Simulation summary

Task: estimate the r2SCAN+rVV10 result for a-Ge<sub>24</sub>Sb<sub>15</sub>Si<sub>16</sub>Te<sub>45</sub> (remark: a learned potential made the glass; this method failed its lab check; its conductivities tend to be low).
Answer: Allen-Feldman thermal conductivity (100 K) 0.135 W/(m K), Allen-Feldman thermal conductivity (150 K) 0.141 W/(m K), Allen-Feldman thermal conductivity (200 K) 0.143 W/(m K), Allen-Feldman thermal conductivity (250 K) 0.144 W/(m K), Allen-Feldman thermal conductivity (400 K) 0.146 W/(m K) and Allen-Feldman thermal conductivity (500 K) 0.146 W/(m K)